Calculated properties

| Formula | Space group | Case | Theory | Remark | Result |
|---|---|---|---|---|---|
| PdSe2 | Pa-3 | Sb substituting for Pd, 1 in 8 | r2SCAN+SOC | - | density of states within about 0.4 eV of the Fermi energy 0.535 states/eV per atom |
| Pt3Al | P4/mbm | Ta substituting for Pt (site 3 of 3), 1 in 24 | DFT (PBEsol) | - | density of states within about 0.4 eV of the Fermi energy 0.421 states/eV per atom |
| orthorhombic P1 Sc3 | #62 | Hf substitutional on Sc (3-fold site), 1 out of 24 | DFT (PBEsol) | - | density of states within about 0.4 eV of the Fermi energy 1.071 states/eV per atom |
| Y3GeTe2 | Immm | (100) surface, 6.3 Å film | SOGGA | doubtful: it includes the strain energy of another functional's geometry | surface energy per unit area 1.2 J m-2 |
| pyrite-type PbO2 | #205 | Hf substitutional on Pb, 1 out of 8 | DFT (PBEsol) | - | substitutional energy -7.5 eV |
| orthorhombic Ca1 Cu1 O2(001) surface | #63 | film 3.8 angstroms in thickness | r2SCAN meta-GGA | - | ionisation energy 4.6 eV |
| orthorhombic Ca1 O4 Tl2 | #63 | Mg substitutional on Ca, 1 out of 6 | MACE-MPA-0 (machine-learned potential) | - | substitutional energy 1.7 eV |
| monoclinic Pd1 Pt1 S3 Se1 | #8 | - | r2SCAN+D3(BJ) | - | atomic volume 20 Å^3/atom |
| trigonal Pd2 Si1 | #157 | - | DFT (PBEsol) | - | unit-cell edge length a 6.451 Å; unit-cell parameter c 3.465 Å |
| rhombohedral O12 Re1 Sc6 | #148 | neutral He at an interstitial site, 38-site supercell, all Δμ = 0 relative to the elemental phases | SevenNet-0 (machine-learned potential) | - | formation energy 0.1 eV |
| monoclinic C2NH8Br | #11 | Te substitutional on Br, 1 out of 4 | MVS | - | computed maximum gap around the Fermi energy 3.743 eV; computed gap between the highest occupied and lowest unoccupied levels 0.906 eV |
| tetragonal ordered Mo0.5W0.5O3 | #99 | neutral W-site vacancy, 32-site supercell, all Δμ = 0 relative to the elemental phases | DFT (PBEsol) | doubtful: the cell's symmetry or starting geometry may have kept it from a lower structure | formation energy 16.3 eV |
| TaW4Ir5 | P4/mmm | (110) surface, 5.9 Å film | HSE06 hybrid DFT | - | density of states within about 0.2 eV of the Fermi energy 0.683 states/eV per atom |
| monoclinic Ge2 Si3 Sn2 | #8 | neutral Si-site vacancy (site 6 of 6), 42-site supercell, all Δμ = 0 relative to the elemental phases | PET-OMat-S (machine-learned potential) | doubtful: a label or description may not fit the structure that was computed | formation energy 1.4 eV |
| tetragonal Ba1 Cl4 Pb1(101) surface | #123 | film 8.2 angstroms in thickness | HSE06 hybrid DFT | - | ionisation energy 7.6 eV |
| monoclinic Ca1 I4 Tl2(100) surface | #12 | film 13.0 angstroms in thickness | optB88-vdW | doubtful: it includes the strain energy of another functional's geometry | surface energy per unit area 0.2 J m-2 |
| orthorhombic Fe1 Nb2 Ta3 | #65 | - | MACE-MPA-0 (machine-learned potential) | without LO-TO splitting | top zone-centre optical mode 205 cm⁻¹ |
| trigonal C1 Sc2 | #164 | Ta substitutional on Sc, 1 out of 18 | HSE06 hybrid DFT | - | density of states within about 0.4 eV of the Fermi energy 0.571 states/eV per atom |
| tetragonal La4 O2 Sn3 Sr2(101) surface | #139 | film 9.7 angstroms in thickness | HSE06 hybrid DFT | - | computed Eg^dir 0.358 eV |
| Ag2CdI4 | I-42m | (101) surface, 11.3 Å film | HSE06 hybrid DFT | - | computed bandgap 3.3 eV |
| orthorhombic Al6 Eu2 Mg1 Zn1 | #21 | - | DFT (PBEsol) | - | mixing energy relative to EuMgAl3 and EuZnAl3 in the I-4m2 structure 4.065 meV/atom; Poisson's ratio (Voigt–Reuss–Hill average) 0.226; polycrystalline longitudinal sound velocity 5.054 km/s; speed of sound (shear waves, polycrystal) 3.006 km/s; elastic Debye temperature θD 360.7 K |
| BaPdGeSi2 | I4mm | - | r2SCAN meta-GGA | - | density of states within about 0.4 eV of the Fermi energy 0.333 states/eV per atom |
| La2TaNbO8 | P2 | P substituting for O (site 1 of 4), 12.5% P | HSE06 hybrid DFT | - | computed maximum gap around the Fermi energy 1.494 eV; computed gap between the highest occupied and lowest unoccupied levels 1.494 eV; net magnetic moment of the simulation cell (spin only) 1 Bohr magnetons; largest on-site spin moment 0.382 Bohr magnetons |
| In2 S4 Zn1 | - | neutral Zn-site vacancy in a sheet, simulation box of 28 atoms | DFT (PBEsol) | - | thickness excluding van der Waals radii 9.522 Å; avg. 1NN radial relaxation around the defect (+ outward, − inward) 0.143 Å; maximum atomic displacement in the host lattice 0.165 Å |
| tetragonal ordered Hf0.2Ti0.8C | #87 | - | r2SCAN meta-GGA | - | density of states within about 0.4 eV of the Fermi energy 0.137 states/eV per atom |
| orthorhombic Mo2 S16 Ti1 W4 Zr1 | #38 | - | r2SCAN+rVV10 | - | average distance between Zr and its 6 nearest neighbours 2.511 Å |
| hexagonal Ge3 Hf3 Ti2 | #193 | Sn substitutional on Ge, 1 out of 12 | r2SCAN meta-GGA | - | substitutional energy 1.2 eV |
| cubic F6 Sr1 Ti1 | #225 | vanadium substitutional on Ti, 1 out of 4 | HSE06 hybrid DFT | - | computed gap between the highest occupied and lowest unoccupied levels 3.331 eV; net magnetic moment of the simulation cell (spin only) 1 Bohr magnetons; largest on-site spin moment 0.956 Bohr magnetons |
| cubic Mn1 Ru1 Sn1 Ti1 | #216 | Co substitutional on Mn, 1 out of 8 | DFT (PBEsol) | - | unit-cell edge length a 6.140 Å; avg. dopant–NN distance (8 neighbors) 2.664 Å; change in average atomic volume -0.308 % |
| ZrCu2Zn | Fm-3m | - | rMS-RPBEl | - | density of states within about 0.4 eV of the Fermi energy 0.365 states/eV per atom |
| hexagonal As2 Cu1 Zr6 | #189 | - | HSE06 hybrid DFT | doubtful: it includes the strain energy of another functional's geometry | formation energy per atom -0.7 eV/atom |
| orthorhombic Ag1 Ge3 La2 Zn4 | #21 | Al substitutional on Ge (4-fold site), 1 out of 9 | r2SCAN+SOC | - | density of states within about 0.4 eV of the Fermi energy 0.283 states/eV per atom |